Simulation summary

hybrid DFT (HSE06) predicts that NaPSSe2 (Immm) (remark: without LO-TO splitting) has a highest optical phonon frequency at Γ of 541 cm-1. DFT (LDA) predicts that tetragonal CaYSe₂ (P4/mmm, tetragonal) (remark: without LO-TO splitting) has a highest optical phonon frequency at Γ of 246 cm-1. hybrid DFT (HSE06) predicts that tetragonal Ca₂HgNSb (P4/mmm, tetragonal) (remark: without LO-TO splitting) has a highest optical phonon frequency at Γ of 447 cm-1. DFT (r2SCAN) predicts that Ba2LaTaO6 (R-3) (remark: without LO-TO splitting) has a highest optical phonon frequency at Γ of 785 cm-1. DFT-PBEsol predicts that orthorhombic ordered Hf₀.₅Zr₀.₅O₂ (Cmmm, orthorhombic) (+1.5% biaxial strain in the (100) plane) (remark: without LO-TO splitting) has a highest optical phonon frequency at Γ of 759 cm-1. DFT-PBEsol predicts that tetragonal HfTiMoPd (P4mm, tetragonal) (remark: without LO-TO splitting) has a highest optical phonon frequency at Γ of 278 cm-1. DFT (r2SCAN) predicts that rhombohedral ordered Mg₀.₅Cd₀.₂₅Zn₀.₂₅S (R3m, rhombohedral) (remark: without LO-TO splitting) has a highest optical phonon frequency at Γ of 405 cm-1. PET-OMAD-S (machine-learned potential) predicts that rhombohedral Sr₃VPO₈ (R3m, rhombohedral) (at 10 GPa) (remark: without LO-TO splitting) has a highest optical phonon frequency at Γ of 1034 cm-1.